Relaxed structures from a DFT study of Ga on Al's site at the Sb core of the 30° Shockley partial in AlSb (F-43m)

They can include metastable forms and reference structures, such as a clean host or a free molecule. Learned potentials proposed many of the starting structures, and made any amorphous part.

The defect in the dipole's cell (Al287GaSb288, charge +2), relaxed in r2SCAN:
576
Lattice="23.3494 -21.4254 1.0394 22.1577 21.4254 -0.9375 0 0 17.4789" pbc="T T T"
Sb 13.61 10.248 -0.401
Al 16.151 11.127 -0.266
Al 31.295 11.136 -0.331
Sb 18.728 6.685 -0.213
Sb 26.31 6.669 -0.179
Al 21.257 7.564 -0.179
Al 28.826 7.553 -0.236
Sb 21.228 10.24 -0.197
Sb 28.79 10.226 -0.245
Al 23.753 11.123 -0.193
Sb 16.181 13.811 -0.237
Sb 23.754 13.801 -0.156
Al 18.719 14.696 -0.165
Al 26.273 14.689 -0.189
Sb 23.872 3.107 -0.089
Al 18.8 4.012 -0.137
Al 26.388 3.997 -0.115
Sb 18.792 17.376 -0.068
Sb 26.301 17.366 -0.104
Al 24.004 0.434 0.044
Al 21.329 18.283 -0.047
Sb 14.12 -0.49 0.14
Al 16.574 0.457 0.053
Al 14.137 -3.171 0.307
Al 29.274 -3.12 0.258
Sb 31.913 -7.563 0.423
Sb 34.464 -3.915 0.419
Al 11.682 -6.869 0.505
Al 34.444 -6.62 0.525
Sb 11.705 -4.239 0.512
Sb 9.134 -7.635 0.636
Al 6.648 -3.148 0.762
Al 37.022 -3.074 0.909
Sb 6.697 -0.456 0.927
Al 4.249 0.49 1.038
Sb 44.901 -0.461 1.164
Al 42.401 0.449 1.238
Sb 4.609 3.145 1.315
Sb 37.197 -0.414 1.381
Al 7.178 4.014 1.389
Sb 7.239 6.692 1.494
Al 37.581 4.078 1.619
Sb 37.624 6.739 1.665
Al 9.79 7.547 1.702
Sb 12.436 3.068 1.827
Sb 35.077 3.249 1.818
Al 32.589 7.617 1.809
Sb 32.569 10.277 1.832
Al 12.343 11.168 1.761
Sb 14.908 6.68 1.868
Sb 30.096 6.677 1.941
Sb 17.427 10.246 1.932
Al 27.532 11.116 1.947
Sb 10.438 -0.685 2.006
Al 14.965 4.002 1.954
Al 30.164 4.001 2.011
Sb 22.526 6.674 2.015
Al 17.444 7.566 1.959
Al 25.047 7.557 2.005
Sb 25.013 10.232 1.989
Al 19.96 11.128 1.985
Sb 19.976 13.808 2.023
Sb 27.523 13.79 1.979
Al 22.504 14.697 2.038
Sb 32.745 -0.46 2.123
Sb 20.076 3.117 2.071
Sb 27.656 3.106 2.074
Al 22.6 4 2.084
Sb 22.561 17.376 2.134
Al 25.084 18.283 2.106
Sb 25.305 -0.457 2.224
Al 20.24 0.447 2.247
Al 27.818 0.433 2.186
Sb 17.732 -0.448 2.297
Al 12.821 0.441 2.258
Sb 20.402 -18.297 2.397
Al 22.921 -17.386 2.353
Sb 22.995 -14.711 2.444
Sb 22.931 -4.012 2.379
Al 17.88 -3.122 2.408
Al 25.455 -3.129 2.385
Al 17.976 -13.804 2.51
Al 25.523 -13.82 2.451
Sb 17.981 -11.134 2.539
Sb 25.55 -11.143 2.485
Al 28.083 -10.259 2.532
Al 20.498 -10.246 2.488
Sb 20.474 -7.572 2.47
Sb 28.075 -7.581 2.503
Al 22.995 -6.687 2.452
Sb 15.379 -4.032 2.503
Sb 30.566 -4.015 2.484
Al 33.092 -3.083 2.537
Al 15.423 -6.707 2.553
Al 30.608 -6.692 2.584
Ga 10.403 -3.288 2.617
Al 35.056 0.711 2.634
Sb 33.166 -11.182 2.69
Al 12.938 -10.292 2.678
Sb 12.924 -7.629 2.712
Sb 35.715 -7.559 2.741
Al 7.878 -6.755 2.834
Sb 7.896 -4.091 2.891
Al 38.262 -6.706 2.976
Al 8.163 0.455 2.998
Sb 38.325 -4.024 3.072
Al 40.884 -3.147 3.162
Sb 3.08 -0.459 3.231
Al 0.588 0.462 3.299
Sb 41.152 -0.476 3.403
Al 38.652 0.397 3.521
Sb 8.501 3.082 3.557
Sb 38.805 3.097 3.758
Al 11.078 3.91 3.945
Sb 11.074 6.613 3.916
Al 36.37 7.609 3.868
Al 33.874 4.175 4.012
Sb 33.832 6.813 4.002
Al 13.607 7.551 4.029
Sb 13.61 10.247 3.97
Al 31.31 11.137 4.036
Al 28.834 7.567 4.129
Sb 28.797 10.239 4.122
Al 16.148 11.133 4.106
Sb 16.171 13.82 4.137
Sb 16.255 3.114 4.18
Sb 31.43 3.101 4.184
Al 18.79 4.002 4.237
Sb 18.722 6.678 4.159
Sb 26.319 6.672 4.188
Al 21.253 7.561 4.192
Sb 21.229 10.239 4.172
Al 23.755 11.126 4.177
Sb 23.766 13.805 4.212
Al 18.71 14.697 4.21
Al 26.288 14.697 4.18
Al 31.526 0.405 4.335
Sb 23.876 3.11 4.278
Al 26.389 3.998 4.252
Sb 18.772 17.377 4.314
Sb 26.347 17.378 4.258
Al 21.307 18.281 4.328
Sb 21.537 -0.452 4.42
Sb 29.023 -0.463 4.416
Al 24.043 0.438 4.4
Sb 24.165 -18.287 4.535
Al 26.703 -17.381 4.546
Al 16.409 0.451 4.45
Al 19.145 -17.397 4.595
Sb 26.782 -14.706 4.641
Al 21.735 -13.819 4.636
Sb 24.262 -7.576 4.646
Sb 19.152 -4.017 4.589
Sb 26.733 -4.021 4.592
Al 21.663 -3.124 4.555
Al 29.26 -3.126 4.635
Sb 13.88 -0.469 4.567
Sb 19.218 -14.719 4.68
Al 29.323 -13.822 4.709
Sb 21.754 -11.141 4.67
Sb 29.361 -11.14 4.73
Al 16.723 -10.255 4.734
Al 24.28 -10.253 4.666
Sb 16.7 -7.585 4.723
Al 19.212 -6.691 4.657
Al 26.792 -6.697 4.674
Al 14.1 -3.138 4.674
Sb 14.217 -11.161 4.832
Sb 31.918 -7.559 4.792
Sb 34.484 -3.912 4.783
Al 31.902 -10.254 4.85
Al 11.625 -6.696 4.873
Al 34.451 -6.618 4.891
Sb 11.592 -3.999 4.878
Sb 9.13 -7.62 5.007
Al 6.718 -3.155 5.124
Sb 6.974 -0.472 5.237
Al 35.113 0.711 5.249
Al 37.064 -3.106 5.26
Al 4.447 0.458 5.369
Sb 44.821 -0.461 5.559
Al 42.322 0.451 5.645
Sb 37.432 -0.481 5.73
Sb 4.639 3.13 5.674
Al 7.198 4.004 5.739
Sb 7.249 6.686 5.851
Al 37.606 4.08 5.957
Sb 37.633 6.74 6.034
Sb 35.118 3.227 6.144
Al 9.796 7.547 6.064
Al 12.343 11.17 6.13
Sb 12.399 3.047 6.221
Sb 14.897 6.664 6.242
Al 32.583 7.626 6.213
Sb 32.567 10.284 6.215
Al 14.945 3.98 6.334
Al 30.153 4.007 6.348
Sb 30.09 6.682 6.31
Al 17.436 7.557 6.328
Sb 17.424 10.239 6.298
Al 27.53 11.109 6.318
Sb 20.082 3.117 6.437
Sb 27.648 3.106 6.444
Sb 22.528 6.674 6.383
Al 25.049 7.555 6.371
Sb 25.011 10.229 6.358
Al 19.958 11.123 6.353
Sb 19.98 13.803 6.388
Sb 27.515 13.78 6.354
Al 22.507 14.697 6.403
Sb 32.961 -0.4 6.48
Al 22.604 4 6.452
Sb 22.571 17.376 6.49
Al 25.095 18.287 6.458
Sb 17.761 -0.454 6.599
Sb 25.273 -0.461 6.614
Al 20.262 0.447 6.58
Al 27.775 0.433 6.587
Al 22.908 -17.384 6.727
Sb 20.385 -18.296 6.772
Sb 22.99 -14.709 6.816
Al 25.518 -13.811 6.823
Sb 20.471 -7.572 6.847
Al 22.993 -6.688 6.826
Sb 15.378 -4.039 6.842
Sb 22.927 -4.014 6.755
Sb 30.592 -3.992 6.848
Al 17.879 -3.127 6.761
Al 25.449 -3.131 6.759
Al 12.667 0.43 6.81
Al 17.982 -13.801 6.877
Sb 17.982 -11.131 6.914
Sb 25.551 -11.135 6.854
Al 28.086 -10.251 6.904
Al 20.499 -10.246 6.861
Sb 28.085 -7.571 6.872
Al 15.428 -6.713 6.908
Al 33.124 -3.05 6.894
Al 12.936 -10.292 7.013
Sb 12.924 -7.63 7.005
Al 30.621 -6.675 6.952
Sb 33.168 -11.182 7.057
Sb 35.711 -7.557 7.113
Al 7.868 -6.767 7.215
Al 10.374 -3.278 7.184
Sb 7.863 -4.106 7.304
Al 38.256 -6.703 7.359
Sb 38.306 -4.019 7.47
Al 40.863 -3.137 7.545
Sb 3.125 -0.452 7.523
Al 0.627 0.463 7.615
Al 8.003 0.487 7.553
Sb 10.369 -0.663 7.809
Sb 41.058 -0.459 7.827
Sb 8.462 3.115 7.95
Al 38.549 0.47 7.978
Sb 38.786 3.145 8.143
Al 36.365 7.616 8.234
Al 11.056 3.927 8.327
Sb 11.065 6.625 8.289
Sb 13.61 10.248 8.339
Al 33.872 4.054 8.356
Sb 33.857 6.725 8.361
Al 13.603 7.554 8.399
Al 31.295 11.138 8.409
Sb 16.276 3.115 8.547
Sb 31.395 3.13 8.542
Sb 18.728 6.685 8.527
Al 28.826 7.554 8.503
Sb 21.227 10.24 8.542
Sb 28.79 10.226 8.494
Al 16.151 11.128 8.474
Al 23.752 11.122 8.547
Sb 16.182 13.812 8.502
Al 31.609 0.467 8.623
Al 18.8 4.012 8.603
Al 26.388 3.996 8.625
Sb 26.31 6.669 8.56
Al 21.257 7.563 8.561
Sb 23.754 13.8 8.583
Al 18.719 14.696 8.574
Al 26.272 14.688 8.55
Sb 26.298 17.365 8.634
Sb 29.101 -0.453 8.75
Sb 23.872 3.107 8.651
Sb 18.793 17.376 8.671
Al 21.33 18.283 8.691
Sb 21.491 -0.451 8.802
Al 24.004 0.434 8.783
Al 16.574 0.458 8.792
Sb 24.175 -18.287 8.894
Al 26.713 -17.384 8.901
Al 21.648 -3.123 8.926
Sb 14.119 -0.489 8.879
Al 19.144 -17.391 8.973
Sb 26.787 -14.709 9.001
Al 21.735 -13.817 9.009
Sb 21.758 -11.14 9.041
Al 24.283 -10.25 9.037
Sb 24.269 -7.574 9.016
Al 19.198 -6.687 9.028
Al 26.798 -6.69 9.042
Sb 19.133 -4.012 8.961
Sb 26.744 -4.014 8.959
Al 14.142 -3.171 9.042
Al 29.274 -3.12 8.997
Sb 19.216 -14.714 9.053
Al 29.33 -13.833 9.071
Sb 29.362 -11.148 9.097
Al 16.71 -10.254 9.105
Sb 16.682 -7.581 9.097
Sb 14.194 -11.139 9.201
Al 31.901 -10.258 9.218
Sb 31.913 -7.563 9.163
Al 11.685 -6.868 9.239
Sb 11.711 -4.238 9.24
Sb 34.464 -3.915 9.158
Al 34.444 -6.62 9.265
Sb 9.135 -7.632 9.376
Al 6.644 -3.15 9.503
Al 37.022 -3.074 9.649
Sb 6.695 -0.457 9.665
Al 4.248 0.49 9.777
Sb 44.901 -0.461 9.904
Al 42.401 0.448 9.977
Sb 37.197 -0.414 10.121
Sb 4.608 3.145 10.054
Al 7.178 4.015 10.128
Sb 7.238 6.693 10.234
Al 37.58 4.079 10.359
Sb 37.624 6.739 10.404
Al 9.791 7.547 10.441
Al 32.589 7.618 10.549
Al 12.343 11.168 10.5
Sb 12.44 3.073 10.566
Sb 35.076 3.249 10.558
Sb 14.909 6.682 10.607
Sb 32.569 10.278 10.571
Sb 10.435 -0.669 10.733
Al 14.967 4.005 10.694
Sb 30.096 6.677 10.681
Al 17.445 7.568 10.698
Al 25.047 7.556 10.745
Sb 17.427 10.247 10.671
Sb 25.012 10.231 10.729
Al 19.96 11.128 10.725
Al 27.53 11.114 10.686
Sb 27.52 13.786 10.718
Sb 20.076 3.116 10.81
Sb 27.656 3.106 10.814
Al 22.599 3.999 10.823
Al 30.164 4.001 10.75
Sb 22.525 6.674 10.754
Sb 19.976 13.808 10.763
Al 22.504 14.697 10.778
Al 25.084 18.283 10.845
Sb 32.745 -0.46 10.863
Al 27.817 0.433 10.925
Sb 22.56 17.376 10.873
Sb 25.305 -0.458 10.963
Sb 17.731 -0.449 11.037
Al 12.821 0.448 10.995
Al 20.239 0.447 10.987
Sb 20.401 -18.297 11.136
Al 22.921 -17.386 11.092
Sb 22.93 -4.012 11.118
Al 17.878 -3.122 11.148
Al 25.454 -3.129 11.124
Sb 22.995 -14.711 11.184
Al 17.976 -13.804 11.25
Al 25.523 -13.82 11.191
Sb 25.55 -11.143 11.224
Al 20.498 -10.246 11.227
Sb 20.473 -7.572 11.209
Sb 28.075 -7.581 11.242
Al 22.995 -6.687 11.192
Sb 15.376 -4.031 11.243
Sb 30.566 -4.015 11.223
Sb 17.981 -11.133 11.278
Al 28.083 -10.259 11.271
Al 15.422 -6.707 11.293
Al 30.608 -6.692 11.323
Al 33.092 -3.083 11.276
Sb 33.166 -11.181 11.43
Al 12.937 -10.289 11.417
Al 10.401 -3.283 11.354
Al 35.056 0.711 11.373
Sb 12.922 -7.626 11.45
Sb 35.715 -7.559 11.48
Al 7.874 -6.757 11.575
Sb 7.886 -4.092 11.636
Al 38.262 -6.706 11.716
Al 8.16 0.46 11.735
Sb 38.325 -4.024 11.811
Al 40.885 -3.147 11.901
Sb 3.08 -0.459 11.97
Al 0.589 0.462 12.038
Sb 41.152 -0.476 12.143
Al 38.652 0.397 12.26
Sb 8.5 3.084 12.297
Sb 38.805 3.097 12.497
Al 36.369 7.61 12.607
Al 11.078 3.91 12.684
Sb 11.074 6.614 12.656
Sb 33.832 6.814 12.741
Sb 13.61 10.247 12.71
Al 33.874 4.175 12.751
Al 13.607 7.551 12.769
Al 16.148 11.133 12.845
Al 31.31 11.138 12.775
Sb 16.255 3.114 12.92
Sb 31.43 3.102 12.923
Sb 18.722 6.677 12.898
Sb 26.319 6.672 12.927
Al 21.252 7.56 12.932
Al 28.834 7.567 12.869
Sb 21.228 10.238 12.912
Sb 28.797 10.239 12.862
Al 23.754 11.125 12.917
Sb 16.171 13.82 12.876
Al 18.71 14.697 12.949
Al 26.287 14.696 12.919
Sb 23.876 3.11 13.017
Al 18.79 4.001 12.977
Al 26.389 3.998 12.992
Sb 23.765 13.805 12.951
Sb 26.342 17.378 12.999
Al 24.042 0.438 13.139
Al 31.526 0.405 13.074
Sb 18.773 17.377 13.054
Al 21.308 18.281 13.068
Sb 21.537 -0.452 13.16
Sb 29.023 -0.463 13.155
Al 16.407 0.45 13.19
Sb 24.165 -18.287 13.274
Al 19.145 -17.397 13.334
Al 26.703 -17.381 13.286
Sb 19.15 -4.017 13.329
Sb 26.733 -4.021 13.331
Al 21.662 -3.124 13.295
Sb 13.878 -0.469 13.306
Sb 19.218 -14.719 13.42
Sb 26.782 -14.706 13.38
Al 21.735 -13.819 13.375
Al 29.323 -13.822 13.448
Sb 21.754 -11.141 13.41
Al 24.28 -10.253 13.405
Sb 24.262 -7.576 13.386
Al 19.212 -6.69 13.396
Al 26.792 -6.697 13.413
Al 14.098 -3.139 13.417
Al 29.26 -3.126 13.374
Sb 29.361 -11.14 13.469
Al 16.723 -10.254 13.474
Sb 16.699 -7.584 13.463
Sb 31.918 -7.559 13.532
Sb 34.484 -3.912 13.522
Sb 14.216 -11.16 13.572
Al 31.902 -10.254 13.59
Al 11.626 -6.695 13.617
Al 34.451 -6.618 13.631
Sb 11.59 -3.998 13.63
Sb 9.13 -7.619 13.746
Al 6.71 -3.155 13.866
Al 37.064 -3.106 13.999
Sb 6.976 -0.472 13.976
Al 35.113 0.711 13.989
Al 4.448 0.458 14.109
Sb 44.821 -0.461 14.299
Al 42.322 0.451 14.385
Sb 4.639 3.13 14.413
Sb 37.432 -0.481 14.469
Al 7.197 4.005 14.478
Sb 7.249 6.686 14.591
Al 37.606 4.08 14.696
Sb 37.633 6.74 14.773
Al 9.796 7.547 14.804
Sb 35.118 3.227 14.883
Al 12.343 11.17 14.87
Sb 12.398 3.045 14.96
Sb 14.896 6.663 14.982
Sb 30.09 6.682 15.05
Al 32.583 7.627 14.952
Sb 17.424 10.238 15.038
Sb 32.567 10.285 14.954
Al 14.944 3.979 15.073
Al 30.153 4.007 15.088
Sb 22.528 6.673 15.122
Al 17.435 7.557 15.068
Al 25.049 7.555 15.111
Sb 25.011 10.229 15.097
Al 19.958 11.123 15.093
Al 27.53 11.109 15.057
Sb 19.98 13.803 15.128
Sb 27.515 13.78 15.094
Al 22.507 14.697 15.142
Sb 32.961 -0.4 15.22
Sb 20.082 3.116 15.177
Sb 27.648 3.107 15.184
Al 22.604 4 15.192
Sb 22.57 17.376 15.231
Al 25.094 18.287 15.199
Sb 17.761 -0.455 15.338
Al 20.261 0.447 15.32
Al 27.775 0.433 15.326
Sb 25.273 -0.461 15.354
Sb 20.385 -18.296 15.511
Al 22.908 -17.384 15.466
Sb 22.927 -4.014 15.495
Al 17.878 -3.127 15.502
Al 25.449 -3.131 15.498
Sb 22.99 -14.709 15.555
Al 17.982 -13.801 15.617
Al 25.518 -13.811 15.563
Sb 25.551 -11.135 15.594
Al 28.086 -10.251 15.643
Al 20.499 -10.245 15.6
Sb 20.472 -7.572 15.586
Sb 28.085 -7.571 15.612
Al 15.427 -6.711 15.648
Al 22.993 -6.688 15.566
Sb 15.376 -4.037 15.585
Sb 30.592 -3.992 15.587
Al 33.124 -3.05 15.633
Al 12.665 0.427 15.55
Sb 17.982 -11.131 15.653
Sb 12.924 -7.628 15.748
Al 30.621 -6.675 15.691
Sb 33.168 -11.182 15.797
Al 12.936 -10.291 15.754
Sb 35.711 -7.557 15.853
Al 10.372 -3.279 15.934
Al 7.868 -6.767 15.954
Sb 7.862 -4.107 16.043
Al 38.256 -6.703 16.098
Sb 38.306 -4.019 16.21
Al 40.863 -3.137 16.285
Sb 3.126 -0.452 16.263
Al 8.005 0.486 16.293
Al 0.628 0.463 16.354
Sb 10.37 -0.664 16.558
Sb 41.058 -0.459 16.566
Al 38.549 0.47 16.718
Sb 8.462 3.114 16.688
Sb 38.786 3.144 16.882
Sb 11.064 6.624 17.029
Al 36.366 7.615 16.973
Al 11.054 3.925 17.066
Al 33.872 4.054 17.096
Sb 33.857 6.725 17.1
Al 13.603 7.553 17.139
Sb 16.276 3.114 17.287
Sb 31.395 3.13 17.281
Al 31.609 0.467 17.362
Sb 21.491 -0.45 17.541
Sb 29.101 -0.453 17.489
Sb 24.175 -18.287 17.634
Al 26.713 -17.384 17.64
Al 19.144 -17.391 17.713
Sb 26.787 -14.709 17.74
Al 21.735 -13.817 17.748
Sb 19.134 -4.012 17.7
Sb 26.744 -4.014 17.698
Al 21.649 -3.123 17.666
Sb 19.216 -14.714 17.792
Al 29.33 -13.833 17.811
Sb 21.758 -11.14 17.78
Sb 29.362 -11.148 17.836
Al 16.711 -10.254 17.844
Al 24.283 -10.251 17.777
Sb 16.683 -7.581 17.835
Sb 24.269 -7.574 17.755
Al 19.198 -6.687 17.768
Al 26.798 -6.69 17.782
Sb 14.194 -11.14 17.94
Al 31.901 -10.258 17.958
